[collision-limit rate theory on ωB97M-V//ωB97X-D3(BJ)] gas-phase abstraction reaction of Br atoms with Al(CH₃)₃ to give Al(CH₂)(CH₃)₂ and HBr (remark: no saddle was found, and the real rate may be far lower; the pair may be trapped as a complex): log10 of an upper bound on the reaction probability per collision (100 °C, high-pressure limit) = -5.6, log10 of an upper bound on the reaction probability per collision (200 °C, high-pressure limit) = -4.0, log10 of an upper bound on the reaction probability per collision (300 °C, high-pressure limit) = -2.9, log10 of an upper bound on the reaction probability per collision (400 °C, high-pressure limit) = -2.2
[collision-limit rate theory on ωB97M-V//ωB97X-D3(BJ)] gas-phase formation of NbH₃Cl₂ and BH₂Cl from NbH₂Cl₃ and BH₃ via ligand exchange (remark: not checked against measurements; no saddle was found, and the real rate may be far lower; the pair may be trapped as a complex): log10 of an upper bound on the reaction probability per collision (100 °C, high-pressure limit) = -3.2, log10 of an upper bound on the reaction probability per collision (200 °C, high-pressure limit) = -2.5, log10 of an upper bound on the reaction probability per collision (300 °C, high-pressure limit) = -2.0, log10 of an upper bound on the reaction probability per collision (400 °C, high-pressure limit) = -1.7
[collision-limit rate theory on ωB97M-V//ωB97X-D3(BJ)] gas-phase formation of TiH₄ and SiH₃Br from TiH₃Br and SiH₄ via ligand exchange (remark: not checked against measurements; no saddle was found, and the real rate may be far lower): log10 of an upper bound on the reaction probability per collision (100 °C, high-pressure limit) = -17.2, log10 of an upper bound on the reaction probability per collision (200 °C, high-pressure limit) = -13.6, log10 of an upper bound on the reaction probability per collision (300 °C, high-pressure limit) = -11.3, log10 of an upper bound on the reaction probability per collision (400 °C, high-pressure limit) = -9.6